According to r2SCAN, intermetallic DyCuPb (P6$_{3}$mc) has a formation energy of -0.50 eV per atom.

According to rMS-RPBEl, intermetallic Sc$_{4}$AgCu$_{2}$Zn (R$\bar{3}$m) (remark: doubtful: it includes the strain energy of another functional's geometry) has a formation energy of -0.32 eV per atom.

At the HSE06 level, K2HgSiTe4 (I-42m) shows a formation energy of -0.63 eV per atom.

According to PBEsol, sodium aluminum nickel oxide (Na$_{2}$AlNiO$_{4}$) (P2/m) (remark: not the ground state) has a formation energy of -1.90 eV per atom.